DFT results

Ru replacing Al at an asymmetric grain boundary of CsCl-type RuAl (Σ = 75, boundary planes (3 -4 0) and (2 -11 10), misorientation angle 52.2°), lowest-energy candidate structure, antisites per unit area: 3.0 nm⁻² / RPBE (remark: not checked against measurements) / mean energy of segregation per antisite defect from a substitutional lattice site in bulk RuAl (negative if exothermic): -0.60 eV